With r2SCAN+rVV10 and r2SCAN, we obtain for Ag3AsSe4 (Pmn21) a mean polar LO phonon energy of 15 meV.
With r2SCAN+rVV10 and r2SCAN, we obtain for SrBi2O(BO3)2 (P63/m) a mean polar LO phonon energy of 49 meV.
With r2SCAN, we obtain for AgScS2 (P-3m1) a mean polar LO phonon energy of 30 meV.
With r2SCAN+rVV10 and r2SCAN, we obtain for SnO (Pmn21) a mean polar LO phonon energy of 57 meV.
Calculations on SrCa2Se3 (P-3m1) with r2SCAN+rVV10 and r2SCAN yield a mean polar LO phonon energy of 30 meV.
With r2SCAN+rVV10 and r2SCAN, we obtain for Ba2YInS5 (Cmc21) a mean polar LO phonon energy of 32 meV.
Calculations on BiAuO3 (Pbcm) with r2SCAN yield a mean polar LO phonon energy of 34 meV.
With r2SCAN, we obtain for ordered In0.5Al0.5N (Pmc21) a mean polar LO phonon energy of 85 meV.
Calculations on double perovskite Ca2GaTaO6 with r2SCAN yield a mean polar LO phonon energy of 77 meV.
Calculations on wurtzite-stannite Cu2ZnSiS4 with r2SCAN yield a mean polar LO phonon energy of 40 meV.
With r2SCAN+rVV10 and r2SCAN, we obtain for YMgScSe4 (Imma) a mean polar LO phonon energy of 34 meV.
Calculations on PtO2 (P63mc) with r2SCAN+rVV10 and r2SCAN yield a mean polar LO phonon energy of 79 meV.
With r2SCAN+rVV10 and r2SCAN, we obtain for Ge2P2S6 (Pc) a mean polar LO phonon energy of 25 meV.
With r2SCAN, we obtain for ZnAlON (Pmc21) a mean polar LO phonon energy of 79 meV.
Calculations on La3ONSe2 (C2/m) with r2SCAN yield a mean polar LO phonon energy of 36 meV.
With r2SCAN+rVV10 and r2SCAN, we obtain for vacancy-ordered double perovskite Cs2SnBr6 (Fm-3m) a mean polar LO phonon energy of 15 meV.
Calculations on layered LiNbO2 with r2SCAN yield a mean polar LO phonon energy of 64 meV.
With r2SCAN, we obtain for Ca2ZnP2 (Cmc21) a mean polar LO phonon energy of 38 meV.
With r2SCAN, we obtain for BaAlGeH (P3m1) a mean polar LO phonon energy of 37 meV.
Calculations on ordered W0.75Mo0.25SeS (P3m1) with r2SCAN+rVV10 and r2SCAN yield a mean polar LO phonon energy of 36 meV.
Calculations on double perovskite Ba2MgTeO6 with r2SCAN yield a mean polar LO phonon energy of 60 meV.
With r2SCAN, we obtain for SrZrN2 (R-3m) a mean polar LO phonon energy of 64 meV.
Calculations on SnTe2Se6 (C2/m) with r2SCAN+rVV10 and r2SCAN yield a mean polar LO phonon energy of 20 meV.
With r2SCAN, we obtain for La6Al2SiS14 (P3) a mean polar LO phonon energy of 34 meV.